When LaAu2ZnGa in I-4m2 is calculated with optB86b-vdW, the density of states within about 0.2 eV of the Fermi energy is 0.646 states/eV per atom.

We ran DFT-HSE06 on Cu8Ga in I4/mmm, no. 139 and found that its heat of formation is -0.06 eV per atom.

When In4BAs4Sb in R3m, no. 160 is calculated with DFT-PBEsol, the minimum optical phonon frequency ω_min at the Γ point (imaginary modes negative) is 26.54 1/cm.

When RhPt5 in C2/m (+2.4% uniaxial strain along [100]) is calculated with DFT-PBEsol, the minimum optical phonon frequency ω_min at the Γ point (imaginary modes negative) is 84.58 1/cm.

We ran DFT (LDA) on PdPt5 in C2/m, no. 12 and found that its density of states within about 0.2 eV of the Fermi energy is 1.766 states/eV per atom.

We ran r2SCAN+D3(BJ)-ATM on TiPt2S3Se3 in Cm, no. 8 (-0.75% (001) biaxial strain) and found that its E_strained − E_unstrained is 1.234 meV atom⁻¹ and its mean in-plane stress σ∥ (positive = tensile) is -1.281 GPa.

We ran DFT-r2SCAN on tetragonal HfO2 (-3.6% (001) biaxial strain) and found that its E_strained − E_unstrained is 60.34 meV atom⁻¹ and its mean in-plane stress σ∥ (positive = tensile) is -25.27 GPa.

We ran DFT-HSE06 on Y3Zn2In in P4/mmm, no. 123 and found that its elastic stiffness coefficient c33 is 92.45 GPa, its elastic stiffness coefficient c44 is 55.02 GPa, its ν (Hill average) is 0.234, its longitudinal acoustic velocity (polycrystalline average) is 4.419 km s⁻¹, its S-wave velocity of the polycrystalline material is 2.602 km s⁻¹ and its θD^el is 296.6 K.

When TaWCo6 in P4/mmm, no. 123 is calculated with MACE-MPA-0 (machine-learned potential), the heat of formation is -0.15 eV per atom.

We ran N12 on Cs2LiCdF6 in I4/mmm (remark: doubtful: the average over energy may be far from the value at the Fermi level itself, and can even change the other way) and found that its density of states within about 0.2 eV of the Fermi energy is 1.025 states/eV per atom.

When YVIr2Al in I-4m2, no. 119 is calculated with DFT-r2SCAN, the heat of formation is -0.83 eV per atom.

We ran DFT-PBEsol on Cu2Ga in P-3m1, no. 164 and found that its V/N is 12.4 A^3/atom.

When BaSrCdAs2 in Cmc2_1, no. 36 is calculated with optB86b-vdW, the calculated Eg is 0.52 eV.

When double perovskite La2FeCoO6 in R-3, no. 148 is calculated with DFT-r2SCAN (remark: without LO-TO splitting), the highest optical phonon frequency at Γ is 650 1/cm.

We ran PET-MAD-S 1.6 (machine-learned potential) on CuGaSiSe4 in I-4 and found that its heat of formation is -0.55 eV per atom.

When AuInSn in R-3m, no. 166 is calculated with DFT-HSE06, the V/N is 24.5 A^3/atom.

We ran DFT-r2SCAN on AuSnSb in P3m1, no. 156 and found that its calculated Eg is 0.00 eV.

When montroydite (HgO) in Pnma (+2% biaxial strain in the (001) plane, other dimensions held) is calculated with LDA (VWN), the calculated minimum direct band gap is 1.566 eV.

We ran DFT-PBEsol on ZrCu2SiGe in Cmcm, no. 63 (remark: doubtful: it relaxed to a cell whose proportions differ from the given one's by over 8%) and found that its longitudinal acoustic velocity (polycrystalline average) is 5.577 km s⁻¹, its S-wave velocity of the polycrystalline material is 2.841 km s⁻¹ and its θD^el is 388.0 K.

We ran PET-MAD-S 1.6 (machine-learned potential) on In2Al3P5 in I-4m2, no. 119 (remark: without LO-TO splitting) and found that its highest optical phonon frequency at Γ is 452 1/cm.

When V4Ni in C2/m (+3% biaxial strain in the (001) plane, other dimensions held) is calculated with DFT-r2SCAN, the density of states within about 0.2 eV of the Fermi energy is 1.035 states/eV per atom, the E_strained − E_unstrained is 29.34 meV atom⁻¹ and the mean in-plane stress σ∥ (positive = tensile) is 11.78 GPa.

When Heusler ScCu2Ga in Fm-3m, no. 225 is calculated with HISS, the density of states within about 0.2 eV of the Fermi energy is 0.235 states/eV per atom and the ⟨vF⟩ is 8.126 10⁵ m/s.

When MgZnO2 in Cmmm (-0.75% biaxial strain in the (001) plane) is calculated with DFT-PBEsol, the minimum optical phonon frequency ω_min at the Γ point (imaginary modes negative) is 65.66 1/cm, the average lattice thermal conductivity at room temperature is 25.78 W/(m K) and the orientation-averaged phonon thermal conductivity at room temperature for isotopically pure material is 27.36 W/(m K).

When Al2In2NAsSb2 in Fmm2, no. 42 is calculated with DFT-PBEsol, the V/N is 24.2 A^3/atom.

We ran r2SCAN+rVV10 on YCo2SiSb in I4mm, no. 107 and found that its heat of formation is -0.60 eV per atom.

When InGa6As7 in R3m, no. 160 is calculated with GFN1-xTB (tight binding), the V/N is 24.2 A^3/atom.

When BaCa4Cd in P4/mmm (+3% biaxial strain in the (001) plane, other dimensions held) is calculated with DFT (LDA), the density of states within about 0.2 eV of the Fermi energy is 1.218 states/eV per atom.

When Ca3SnPb2Se6 in C2/m, no. 12 is calculated with PET-MAD-S 1.6 (machine-learned potential), the bulk elastic modulus is 51 GPa.

When AlSiP in P3m1, no. 156 (-1.5% uniaxial strain parallel to [0001]) is calculated with GW (G₀W₀@r2SCAN), the calculated minimum direct band gap is 2.758 eV.

When CsCdAs in P4/nmm is calculated with evGW0@r2SCAN, the calculated minimum direct band gap is 0.903 eV.

We ran DFT-PBEsol on SrWF6 in P312, no. 149 (remark: without LO-TO splitting) and found that its highest optical phonon frequency at Γ is 620 1/cm.

When Zr2GaC in R3m, no. 160 is calculated with N12, the (ρλ)_ab is 13.52 10⁻¹⁶ Ω m² and the product of resistivity and electron mean free path along the c direction is 62.74 10⁻¹⁶ Ω m².